Calculated properties

Formula  Symmetry  System  Functional  Remark  Isotropic surface stress f (tensile positive) [N/m]
Cr2Ag2O7 (10-1) surface  P-1, No. 2  terminated by O over O and CrO  DFT-r2SCAN  -  0.7
monoclinic NbNdO4 (010) surface  -  terminated by 2 O over Nd  DFT-r2SCAN  4f levels left out  1.2
NbTi4C4 (001) surface  I4/m, No. 87  terminated by NbTi4C4 over NbTi4C4  DFT-r2SCAN  -  3.8
C12H8Cl2FeN4 (001) surface  P2_1/c, No. 14  terminated by a half layer of H over a half layer of H, C, CH, C, Cl, N, H, N, C, C, FeC2, C, C, N, H, N, Cl, C, CH, C, 2 H, 2 H and C  r²SCAN+rVV10  -  0.0
InAu2Tm2 (110) surface  P4/mbm, No. 127  terminated by a half layer of In over Tm  DFT-r2SCAN  -  0.6
TmTlTe2 (01-12) surface  R-3m, No. 166  terminated by Te over TlTm  r²SCAN+rVV10  4f levels left out  0.3
tetrataenite (NiFe)  -  (100) surface plane, terminated by a half layer of Ni over Fe  DFT-r2SCAN  -  1.3
AlInCu2S4 (102) surface  I-42m, No. 121  terminated by S over Cu2InAlS2  DFT-r2SCAN  -  0.2
Al2CoMn (100) surface  P4/mmm, No. 123  terminated by a half layer of Al over MnCo  DFT-r2SCAN  -  1.8
SnCa2SrTe4 (111) surface  P2/m, No. 10  terminated by SnCa2SrTe4 over SnCa2SrTe4  r²SCAN+rVV10  -  0.5
WZnO4 (11-1) surface  P2_1/c, No. 14  terminated by 2 O over O  DFT-r2SCAN  -  -2.8
PrCoGa  Pnma  (101) surface, ending in Pr over Ga  DFT-r2SCAN  -  1.9
Zr2N2S  P63/mmc  (10-10) surface, ending in half a plane of S over ZrN  DFT-r2SCAN  -  2.0
FeGe2 (110) surface  Fm-3m, No. 225  terminated by FeGe2 over FeGe2  DFT-r2SCAN  -  2.0
V3CaSb4 (011) surface  Fmmm, No. 69  terminated by Sb over Sb  DFT-r2SCAN  -  0.4
AuNi4Er (110) surface  F-43m, No. 216  terminated by a half layer of Ni over ErNi2Au  DFT-r2SCAN  -  1.7
NbLi3O4 (110) surface  I-43m, No. 217  terminated by Li2O2 over Li2Nb  DFT-r2SCAN  -  -0.1
SnCd2As4 (100) surface  Pnma, No. 62  terminated by As over Cd2SnAs  r²SCAN+rVV10  -  0.5
Mg4CaSi3 (102) surface  P4/mmm, No. 123  terminated by Mg over Si  DFT-r2SCAN  -  1.2
SnGeTe2 (100) surface  Pnma, No. 62  terminated by a half layer of Te over Ge, Sn, a half layer of Te, 2 Te, Sn, Ge, Ge, Sn, 2 Te and 2 Te  r²SCAN+rVV10  -  0.4
SrO2  Pnma  (201) surface, ending in O over Sr  DFT-r2SCAN  -  1.3
Chevrel-phase Mo3S4 (10-11) surface  -  terminated by S over MoS  DFT-r2SCAN  -  -0.9
Er2Mo2C3  C2/m  (001) surface, ending in Mo over C  DFT-r2SCAN  -  0.4
Ta5HfC4 (20-1) surface  C2/m, No. 12  terminated by a half layer of Ta over 2 C  DFT-r2SCAN  -  3.6